Within MACE-MPA-0 (machine-learned potential), the (001) surface of Ta2WC3 (I4/mmm) (6.6 Å film) is found to have a surface energy of 1.96 J/m².
Within DFT (PBEsol), the (112̄0) surface of rhombohedral TlO₃Cl (R3m) (thickness t = 8.9 Å) is found to have a surface energy of 0.13 J/m².
The (010) surface of monoclinic LuSeO₃F (P2₁/m) (thickness t = 13.8 Å) was studied in r²SCAN+rVV10 (remark: doubtful: the cells may differ in a second way, such as a distortion that only some of them made, so their differences needn't come from the stated change), where its surface energy equals 0.60 J/m².
Within HSE06 hybrid DFT, the (111) surface of cubic TaH₂ (Fm3̄m) (thickness t = 20.8 Å) (remark: doubtful: it includes the strain energy of another functional's geometry) is found to have a surface energy of 1.02 J/m².